Relaxed structures from a DFT study of a free-standing (011) film of 8 cation layers cut from polar orthorhombic (Pca21) ZrO2; polar axis c, with 3 × (O replaced by 2 F) on each face per 38 Å² cell

They can include metastable forms, forms that only their symmetry keeps from distorting, and reference structures, such as a clean host or a free molecule. Many lattices were held, and may come from another functional. Learned potentials proposed many of the starting structures, and made any amorphous part.

A film (12 F, 26 O and 16 Zr atoms), relaxed in r2SCAN+rVV10:
54
Lattice="5.2732 0 0 0 7.1749 0 0 0 30.5" pbc="T T F"
F 5.231 3.623 6.995
F 5.162 6.508 7.244
F 4.115 1.601 8.56
F 2.457 6.61 8.706
O 1.408 1.837 8.882
Zr 0.133 3.418 8.864
Zr 0.401 7.165 8.936
F 3.394 4.221 9.066
O 0.699 5.162 9.624
Zr 2.875 1.696 10.363
O 4.235 7.068 10.512
Zr 2.576 5.428 10.629
O 4.644 2.741 10.774
O 1.584 0.14 10.896
O 1.989 3.343 11.136
O 3.926 5.171 12.227
O 1.309 5.383 12.435
Zr 0.026 7.017 12.409
F 3.389 1.16 12.546
Zr 0.224 3.543 12.463
O 0.759 1.617 13.005
O 4.102 3.32 14.08
Zr 2.844 5.271 14.111
O 1.473 3.64 14.296
O 4.547 6.593 14.281
Zr 2.444 1.788 14.406
O 1.87 6.979 14.568
O 3.766 1.572 16.025
Zr 5.108 3.458 15.995
O 3.461 4.875 16.025
O 1.106 1.793 16.062
Zr 0.147 7.042 16.166
O 0.835 5.121 16.403
O 1.78 7.072 17.528
Zr 2.699 1.65 17.847
Zr 2.577 5.222 17.853
O 4.325 6.815 17.889
O 4.249 3.316 17.957
O 1.649 3.371 18.169
F 0.566 1.513 19.303
O 0.987 5.444 19.402
O 3.271 1.114 19.716
Zr 0.055 3.629 19.686
O 3.573 5.177 19.833
Zr 4.869 6.903 19.957
O 1.745 3.348 20.953
F 4.415 2.627 21.341
O 1.197 0.093 21.35
Zr 2.131 5.377 21.437
Zr 2.494 1.651 21.627
F 0.054 5.025 21.603
F 3.713 6.944 21.798
F 2.579 4.84 23.189
F 2.724 1.731 23.505

A film (12 F, 26 O and 16 Zr atoms), relaxed in r2SCAN+rVV10:
54
Lattice="5.2732 0 0 0 7.1749 0 0 0 30.7" pbc="T T F"
F 0.236 3.642 6.999
F 5.041 6.508 7.461
F 4.038 1.705 8.879
Zr 0.104 3.451 8.866
F 2.403 6.634 8.862
Zr 0.388 7.146 9.141
O 1.302 1.868 9.18
F 3.462 4.258 9.278
O 0.731 5.09 9.763
Zr 2.813 1.651 10.743
O 4.216 7.026 10.662
Zr 2.566 5.41 10.881
F 4.724 2.829 10.989
O 1.525 0.09 11.07
O 2.061 3.391 11.374
O 3.958 5.15 12.46
Zr 5.218 7.099 12.609
O 3.488 1.239 12.686
O 1.33 5.431 12.698
Zr 0.332 3.596 12.848
O 0.867 1.631 13.138
O 4.309 3.387 14.421
O 1.692 3.591 14.444
Zr 2.9 5.293 14.378
Zr 2.622 1.715 14.513
O 4.561 6.679 14.503
O 1.922 6.992 14.832
O 1.139 1.791 16.243
O 3.801 1.592 16.283
O 3.536 4.93 16.289
Zr 5.189 3.461 16.402
Zr 0.17 7.086 16.365
O 0.915 5.167 16.51
O 1.751 7.089 17.797
Zr 2.646 1.681 18.019
Zr 2.562 5.245 18.055
O 4.325 6.814 18.101
O 4.145 3.365 18.236
O 1.509 3.4 18.255
F 0.523 1.567 19.52
O 0.945 5.442 19.627
O 3.233 1.148 19.905
Zr 5.268 3.658 19.953
O 3.536 5.205 20.059
Zr 4.829 6.938 20.134
O 1.73 3.363 21.122
O 1.154 0.103 21.544
F 4.385 2.621 21.591
Zr 2.094 5.399 21.645
Zr 2.45 1.658 21.818
F 0.026 5.002 21.843
F 3.678 6.966 21.994
F 2.557 4.833 23.385
F 2.637 1.731 23.701

A film (12 F, 26 O and 16 Zr atoms), relaxed in r2SCAN+rVV10:
54
Lattice="5.2732 0 0 0 7.1749 0 0 0 30.6" pbc="T T F"
F 0.557 3.281 6.997
F 4.839 5.695 7.756
F 2.149 7.059 8.24
O 4.414 1.569 8.82
Zr 5.234 3.578 8.779
Zr 0.345 7.066 8.989
F 1.636 2.275 9.203
F 3.346 4.354 9.265
O 0.895 5.065 9.754
Zr 3.173 1.617 10.521
O 4.167 6.874 10.592
O 1.538 0.144 10.807
O 4.737 2.95 10.889
Zr 2.548 5.464 10.915
F 2.14 3.321 11.442
O 3.845 5.152 12.524
O 3.526 1.229 12.555
O 1.221 5.36 12.571
Zr 5.231 7.066 12.589
Zr 0.175 3.505 12.714
O 0.872 1.593 13.046
Zr 2.619 1.669 14.39
O 4.27 3.318 14.365
O 1.666 3.522 14.354
Zr 2.804 5.238 14.391
O 4.46 6.756 14.446
O 1.818 6.966 14.652
O 3.78 1.565 16.211
O 1.127 1.731 16.174
O 3.633 4.97 16.226
Zr 5.221 3.416 16.29
O 1.004 5.127 16.332
Zr 0.15 7.032 16.277
O 1.779 7.04 17.693
Zr 2.646 1.651 17.928
Zr 2.599 5.219 17.984
O 4.359 6.775 18.036
O 4.169 3.341 18.14
O 1.528 3.389 18.15
F 0.558 1.538 19.421
O 0.976 5.419 19.546
O 3.259 1.117 19.818
Zr 0.017 3.634 19.855
O 3.565 5.175 19.979
Zr 4.856 6.915 20.061
O 1.754 3.339 21.027
O 1.178 0.083 21.464
F 4.417 2.595 21.49
Zr 2.115 5.373 21.563
Zr 2.478 1.637 21.725
F 0.051 4.98 21.76
F 3.698 6.937 21.912
F 2.568 4.801 23.303
F 2.705 1.723 23.603
